- the reaction N2H4* → 2 NH2* on Mo(321) precovered with 9.0 CO per nm², 1.11 nm² cell: r2SCAN+rVV10//rev-vdW-DF2 (remark: the same calculation in rev-vdW-DF2 missed its lab check on clean surfaces' barriers; the layer rearranges into a lower form than its reference; the layer has a lower arrangement that the search missed; counts from the reactant's rearranged layer; the search may have missed a lower arrangement of the layer) activation barrier relative to the adsorbed reactant 0.51 eV
- surface reaction OH(ads) → H(ads) + O(ads) on Ir(100): rev-vdW-DF2 (remark: this method missed its lab check) activation barrier relative to the adsorbed reactant 0.84 eV